Task: estimate the rev-vdW-DF2 result for the elementary step *RhF → *Rh + *F on Rh(111) (remark: this method missed its lab check).
Answer: energy barrier for the surface reaction from the adsorbed initial state 0.75 eV

Q: What does optB88-vdW//rev-vdW-DF2 give for the reaction AlClF2* → AlClF* + F* on Al-terminated Al3Ti(110) (remark: the same calculation in rev-vdW-DF2 missed its lab check)?
A: The energy barrier for the surface reaction from the adsorbed initial state is 0.66 eV and the transition-state energy referenced to the vapour-phase reactant is -1.54 eV.